Computed values

According to LDA, Ru<sub>3</sub>RhAl<sub>4</sub> (Fmmm, no. 69) (remark: doubtful) has a near-Fermi-level density of states (DOS, window half-width ≈ 0.4 eV) of 0.596 states/eV per atom.
According to HSE06+D3, a 2D sheet of ordered SnS<sub>0.5</sub>Se<sub>1.5</sub> (P-1, no. 2) (2 layers) has a mean nearest-neighbour distance of 2.633 Å, a geometric thickness (center to center of the outermost atoms) of 9.649 Å and a mean interlayer spacing ⟨d⟩ of 6.488 Å.
At the HSEsol level, W3Mo3Al2 (Pmm2) shows a calculated energy band gap of 0.00 eV.
At the r²SCAN level, a substitutional scandium impurity at the titanium site in LiTiFePt (F-43m, no. 216) (1 in 8) (remark: doubtful) shows a near-Fermi-level density of states (DOS, window half-width ≈ 0.4 eV) of 0.695 states/eV per atom, a spin polarization ratio near the Fermi energy of -41.69 %, a net spin magnetic moment per cell of 10.95 Bohr magnetons and a max. atomic spin moment m<sub>s</sub> of 2.437 Bohr magnetons.
According to PBEsol+D3(BJ), neutral sulfur on the tin site in SrSnS<sub>2</sub>F (P4/nmm, no. 129) (40-atom cell) has a near-Fermi-level density of states (DOS, window half-width ≈ 0.4 eV) of 0.232 states/eV per atom.
According to N12, the (001) face of CaLa<sub>2</sub>Zn (Immm, no. 71) (6.1 Å film) has a workfunction of 2.38 eV.
At the HSE level, the (001) face of Zr<sub>2</sub>Ni<sub>7</sub> (C2/m, no. 12) (11.9 Å film) (remark: doubtful: it includes the strain energy of another functional's geometry) shows an E<sub>surf</sub> of 2.27 J m⁻².
At the r²SCAN level, the (100) surface of Ba2Cu2O3 (C2/m) (12.9 Å film) shows an electron affinity χ of 1.38 eV.
At the r²SCAN level, the (001) surface of MgHf2S4 (C2/m) (11.0 Å film) shows a workfunction of 4.81 eV.
At the GGA-PBEsol level, a neutral titanium interstitial in ZrTiCSe (P6<sub>3</sub>mc, no. 186) (32-atom cell, from the pure elements) shows a formation energy E<sub>f</sub> of 4.48 eV.
According to HSE03, a substitutional iron impurity at the platinum site (12-fold site) in TiPt<sub>2</sub>CuAl<sub>2</sub> (P2/m, no. 10) (1 in 12) (remark: doubtful) has a net spin magnetic moment per cell of 3.855 Bohr magnetons.
According to r²SCAN, the (10-10) face of Cs<sub>2</sub>SnCl<sub>6</sub> (P-3m1, no. 164) (12.5 Å film) has a VBM depth below vacuum of 6.56 eV.
According to vdW-DF-C09, the (100) face of Rh<sub>4</sub>Ni<sub>3</sub>Ge (I4/mmm, no. 139) (9.5 Å film) has a magnetization M of 0.23 μB per atom.
At the PET-OMAD-S (machine-learned potential) level, neutral aluminum on the iridium site in IrAgCu<sub>2</sub>Al<sub>4</sub> (P3m1, no. 156) (32-atom cell, from the pure elements) shows a formation energy E<sub>f</sub> of 2.96 eV.
According to PET-OMat-S (machine-learned potential), Pt<sub>3</sub>Pd<sub>7</sub> (C2/m, no. 12) has an average volume per atom of 15.3 Å^3/atom.
At the HSE level, a substitutional rhodium impurity at the strontium site (17-fold site) in beta-Sr<sub>2</sub>SiO<sub>4</sub> (1 in 8) shows a calculated largest spacing between adjacent energy levels near the Fermi level of 2.711 eV, a calculated energy of the lowest unoccupied state relative to the highest occupied state of 2.711 eV, a net spin magnetic moment per cell of 3 Bohr magnetons and a max. atomic spin moment m<sub>s</sub> of 2.157 Bohr magnetons.
According to vdW-DF3-opt2, a substitutional gold impurity at the zinc site in CaZnIn<sub>5</sub> (P4/mmm, no. 123) (1 in 4) has a near-Fermi-level density of states (DOS, window half-width ≈ 0.4 eV) of 0.442 states/eV per atom.
At the SOGGA level, the (0001) surface of Au7In6Sb2 (P-3m1) (18.7 Å film) (remark: doubtful: it includes the strain energy of another functional's geometry) shows an E<sub>surf</sub> of 0.45 J m⁻².
According to rVV10, a substitutional phosphorus impurity at the selenium site (site 1 of 2) in Pd<sub>3</sub>Se<sub>4</sub> (R-3m, no. 166) (1 in 16) has a ΔE<sub>sub</sub> of 0.66 eV.
At the GGA-PBEsol level, the (10-11) surface of Ca5Pb3 (P63/mcm) (5.2 Å film) shows a near-Fermi-level density of states (DOS, window half-width ≈ 0.2 eV) of 0.411 states/eV per atom.
At the MACE-MPA-0 (machine-learned potential) level, Pt<sub>7</sub>AlGe<sub>2</sub> (I4/mmm, no. 139) (remark: without LO-TO splitting) shows a maximum zone-center phonon frequency (no LO-TO splitting) of 243 cm⁻¹.
According to HSE, the (001) face of Ca<sub>2</sub>Ni (Cmcm, no. 63) (9.9 Å film) has a near-Fermi-level density of states (DOS, window half-width ≈ 0.2 eV) of 0.535 states/eV per atom.
According to r2SCAN+SOC, a substitutional gallium impurity at the indium site in InSbSnS (R3m, no. 160) (1 in 8) (remark: doubtful: it includes the strain energy of another functional's geometry) has a ΔE<sub>sub</sub> of 0.19 eV.
According to r²SCAN, the (101) face of Ag<sub>4</sub>Cu<sub>3</sub> (I4/mmm, no. 139) (8.4 Å film) has a workfunction of 4.23 eV.
According to HSE12s, the (100) face of SrNiGa<sub>3</sub> (I4mm, no. 107) (6.4 Å film) (remark: doubtful: it includes the strain energy of another functional's geometry) has an E<sub>surf</sub> of 0.97 J m⁻².
According to LDA, the (010) face of CdSbO<sub>2</sub>Cl (P2<sub>1</sub>/m, no. 11) (12.0 Å film) has a calculated energy band gap of 2.35 eV.
According to GGA-PBEsol, a substitutional nitrogen impurity at the oxygen site (site 3 of 4) in SrB<sub>4</sub>O<sub>7</sub> (Pmn2<sub>1</sub>, no. 31) (1 in 28) (remark: doubtful: the cell isn't fully relaxed) has a net spin magnetic moment per cell of 1 Bohr magnetons and a max. atomic spin moment m<sub>s</sub> of 0.449 Bohr magnetons.
At the r2SCAN+D3(BJ)-ATM level, CaTa2O6 (C2/m) (remark: doubtful) shows a directionally averaged hole effective mass (harmonic mean) of 1.416 m0.
According to HSE, Ca<sub>2</sub>Bi<sub>3</sub> (C2/m, no. 12) (remark: doubtful: it includes the strain energy of another functional's geometry) has an E<sub>form</sub> of -0.68 eV atom⁻¹.
At the HSE level, Pb substituting for Li in Cs2LiTlCl6 (Fm-3m) (1 in 4) shows a calculated energy of the lowest unoccupied state relative to the highest occupied state of 0.000 eV.
According to HSE, ordered K<sub>0.5</sub>Li<sub>0.5</sub>CuCl<sub>2</sub> (I222, no. 23) has a lattice constant a of 6.474 Å, a unit-cell parameter b of 7.598 Å, a unit cell dimension c of 8.196 Å, a density of 2.594 g/cm^3, a mean nearest-neighbour distance of 2.327 Å and a smallest interatomic separation of 2.148 Å.
At the PET-MAD-S 1.6+D3(BJ) (machine-learned potential) level, Ge substituting for P in Zn2Sn2PAs3 (C2) (1 in 4) shows a ΔE<sub>sub</sub> of 1.18 eV.